DFT results

Task: estimate the N12 result for a neutral Sb-on-Sc antisite defect in ScPd₆Sb (P4/mmm, no. 123) (32-atom cell, from the pure elements) (remark: doubtful: it includes the strain energy of another functional's geometry).
Answer: defect formation energy 1.20 eV

Task: estimate the DFT-LDA result for a neutral Hf vacancy in Hf2IrAl3 (R-3m) (24-atom cell, from the pure elements).
Answer: defect formation energy 3.20 eV

Task: estimate the HSE result for a neutral Ge-on-Si antisite defect (site 6 of 9) in Sn₂GeSi₉ (P1, no. 1) (24-atom cell, from the pure elements) (remark: doubtful: it includes the strain energy of another functional's geometry).
Answer: defect formation energy -0.02 eV

Task: estimate the GGA-PBEsol result for a neutral Ge-on-Fe antisite defect (site 2 of 2) in Fe₆AlGe (P6̄m2, no. 187) (24-atom cell, from the pure elements).
Answer: defect formation energy 0.41 eV

Q: What does MS2 give for a neutral C-on-Ge antisite (next to 2 Ge and 2 Si) in Ge3Si2C3 (Fmm2) (40-atom cell, from the pure elements) (remark: doubtful: it includes the strain energy of another functional's geometry)?
A: The defect formation energy is -1.23 eV.

Q: What does GGA-PBEsol give for a neutral Li-on-Cd antisite (site 2 of 2) in LiCd2AlSe4 (I-4) (40-atom cell, from the pure elements)?
A: The defect formation energy is 0.28 eV.

Task: estimate the r2SCAN+D3(BJ) result for the neutral Se vacancy (site 3 of 7) in Sn₃GeSSe₇ (P3m1, no. 156) (48-atom cell, from the pure elements) (remark: doubtful).
Answer: defect formation energy 0.81 eV

Q: What does HSE give for the neutral F vacancy (7-fold site) in Pb₇F₁₂Cl₂ (P6̄, no. 174) (42-atom cell, from the pure elements)?
A: The defect formation energy is 4.90 eV.

Task: estimate the SevenNet-0 (machine-learned potential) result for the neutral Y vacancy in MgYZn₄ (P6/mmm, no. 191) (36-atom cell, from the pure elements).
Answer: defect formation energy 2.54 eV

Task: estimate the r²SCAN result for the neutral Te vacancy in Cu₂GeSeTe₂ (Cmc2₁, no. 36) (36-atom cell, from the pure elements).
Answer: defect formation energy 1.32 eV

Q: What does HSE give for the neutral Ca vacancy in BaCaTa₂O₆ (P4/mmm, no. 123) (40-atom cell, from the pure elements) (remark: doubtful: it includes the strain energy of another functional's geometry)?
A: The defect formation energy is 0.00 eV.

Task: estimate the PET-OMat-S (machine-learned potential) result for a neutral P-on-Fe antisite defect in SrFe₂P₄ (I4/mmm, no. 139) (28-atom cell, from the pure elements).
Answer: defect formation energy 2.96 eV

Task: estimate the r²SCAN result for a neutral Zr-on-Sn antisite defect in Zr₆RhSn (Pm3̄, no. 200) (32-atom cell, from the pure elements).
Answer: defect formation energy 2.08 eV

Task: estimate the r²SCAN result for the neutral Al vacancy in Zr₆FeAl₂ (P6̄2m, no. 189) (27-atom cell, from the pure elements).
Answer: defect formation energy 2.79 eV

Q: What does r2SCAN+SOC give for a neutral Pd self-interstitial in PtPd₃In₄ (R3, no. 146) (32-atom cell, from the pure elements)?
A: The defect formation energy is 2.12 eV.

Task: estimate the r²SCAN result for a neutral In-on-Y antisite defect in Y₃PdAuAgIn₃ (P3, no. 143) (27-atom cell, from the pure elements).
Answer: defect formation energy 1.87 eV

Q: What does DFT-LDA give for the neutral Ti vacancy (8-fold site) in Ti₂Ge (P4/nmm, no. 129) (24-atom cell, Ti-rich) (remark: doubtful: it includes the strain energy of another functional's geometry)?
A: The defect formation energy is 2.13 eV.

Q: What does DFT-LDA give for the neutral S vacancy (site 1 of 3) in Ge₇S₃Se₄ (Cm, no. 8) (42-atom cell, from the pure elements) (remark: doubtful: it includes the strain energy of another functional's geometry)?
A: The defect formation energy is 2.75 eV.

Q: What does SevenNet-l3i5 (machine-learned potential) give for a neutral Sn-on-Ga antisite defect (4-fold site) in Ca₂Au₄Ga₃Sn (P4̄m2, no. 115) (30-atom cell, from the pure elements)?
A: The defect formation energy is 0.20 eV.

Q: What does rVV10 give for a neutral Se vacancy (site 2 of 4) in Mo3VSe8 (Pmm2) (24-atom cell, from the pure elements)?
A: The defect formation energy is 2.59 eV.

Task: estimate the rVV10 result for a neutral Al-on-vanadium antisite defect (next to 6 Al, 4 Cr and 4 V) in V₃Cr₂Al₂ (R3̄m, no. 166) (28-atom cell, from the pure elements) (remark: doubtful: it includes the strain energy of another functional's geometry).
Answer: defect formation energy -0.11 eV

Q: What does rev-vdW-DF2 give for the neutral Ir vacancy in Sr₂IrAuIn₄ (Amm2, no. 38) (32-atom cell, from the pure elements)?
A: The defect formation energy is 0.63 eV.

Q: What does PET-MAD-S 1.6 (machine-learned potential) give for a neutral P vacancy (5-fold site) in Ca2Pt2Pd2P3 (I-4m2) (36-atom cell, from the pure elements)?
A: The defect formation energy is 2.34 eV.

Q: What does r2SCAN+SOC give for a neutral Si-on-Ge antisite defect (next to 3 Ge, 2 Si, 2 Ti and 3 V) in Ti₃VGe₄Si₄ (C2, no. 5) (36-atom cell, from the pure elements) (remark: doubtful: it includes the strain energy of another functional's geometry)?
A: The defect formation energy is -0.26 eV.